Computed values

Compound  Case  Theory  Combined IAO charge of all outer-sphere H2O molecules [e]
aqueous [TaOCl(OH)3(H2O)]⁻ ion  geometry: octahedral, multiplicity: 1  ωB97M-V/SMD//B3LYP-D4 with 12 explicit outer waters  -0.16
aqueous [Si(C7H4O3)(OH)3]⁻ ion  trigonal bipyramidal, singlet, ligand bound by 1 carboxyl O and 1 phenolic O; ligand, in any protonation state: salicylate  ωB97M-V/SMD//B3LYP-D4 with 12 explicit outer waters  -0.21
[TaCl2(OH)3(H2O)](aq)  geometry: octahedral, multiplicity: 1  ωB97M-V/SMD//B3LYP-D4 with 12 explicit outer waters  0.31
aqueous [MoO2(C6H4O2)(OH)(H2O)]⁻ ion  octahedral, singlet, ligand bound by 2 phenolic O; ligand, in any protonation state: catecholate  ωB97M-V/SMD//B3LYP-D4 with 12 explicit outer waters  -0.14
aqueous [Pt(NH3)2(H2O)2]²⁺  square planar, singlet  ωB97M-V/SMD//B3LYP-D4 with 12 explicit outer waters  0.45
[Cu(C4H13N3)(H2O)]⁺(aq)  roughly tetrahedral, singlet, ligand bound by 3 amine N; ligand, in any protonation state: diethylenetriamine  ωB97M-V/SMD//B3LYP-D4 with 12 explicit outer waters  0.09
aqueous [MoO3(C2H4NO2)]⁻  trigonal bipyramidal, singlet, ligand bound by 1 O on N and 1 carbonyl O, protonated at amide N; ligand, in any protonation state: acetohydroxamate  ωB97M-V/SMD//B3LYP-D4 with 12 explicit outer waters  -0.32
aqueous [Bi(C5H7O2)(H2O)6]²⁺  square antiprismatic, singlet, ligand bound by 2 carbonyl O; ligand, in any protonation state: acetylacetonate  ωB97M-V/SMD//B3LYP-D4 with 12 explicit outer waters  0.37